crystal; space group; system; theory; result
ordered Hf0.5Zr0.25Ti0.25O2; Pm, no. 6; under uniaxial strain of -2.4% in the [001] direction; PET-OMAD-S+D3(BJ) (machine-learned potential); "energy relative to the unstrained cell 2.227 meV/atom; uniaxial stress, positive in tension -2.614 GPa"
Co3Ge2S2; R-3m; +1.2% uniaxial strain along [0001]; GGA-PBEsol; volume 13.2 Å³ per atom
NaSrP; P-62m; +1% biaxial strain in the (0001) plane, other dimensions held; GGA-PBE; lowest optical phonon at the zone centre (negative if imaginary) 83.29 cm⁻¹
Hf3Ge3N8; P-6, no. 174; -; r2SCAN+rVV10; hole mass (harmonic mean over directions) 1.331 m_e